Within r²SCAN, Ag$_8$CaSr$_3$ in C2, #5 is found to have a mean distance from Ca to its 16 nearest neighbours of 3.530 Å and a mean distance from Sr to its 16 nearest neighbours of 3.549 Å.